Computed values

| formula | space group | method | result |
|---|---|---|---|
| Ag3RuBr2F6 | C2/m | r2SCAN meta-GGA | electrons per atom (filled shells, Ag 4d) 9.9; band centre from the valence band top (filled shells, Ag 4d) -2.13 eV; electrons per atom (filled shells, Ru 4d) 5.3; band centre from the valence band top (filled shells, Ru 4d) -5.52 eV; electrons per atom (filled shells, Br 4p) 5.5; band centre from the valence band top (filled shells, Br 4p) -2.60 eV |
| K2BaPuO6 | P21/c | r2SCAN meta-GGA | nearest neighbours (Pu–O) 1.96 Å; nearest neighbours (Ba–O) 2.61 Å; nearest neighbours (K–O) 2.72 Å |
| Ti2TaCo3 | P4/mmm | r2SCAN meta-GGA | unscreened plasma energy of free electrons 3.85 eV; least unscreened plasma energy over polarisations 3.52 eV; lowest plasmon 16.25 eV; sunlight absorbed by an opaque piece 48 %; daylight through a 10 nm film 22 %; width of hyperbolic range 0.00 eV |
| C11H7Cl3N2O | P-1 | r2SCAN+rVV10 | field gradient Vzz (O) -14.5 ×10²¹ V/m²; field gradient's asymmetry (O) 0.21; quadrupole coupling size (O) 8.95 MHz; highest NQR line (O) 2.66 MHz |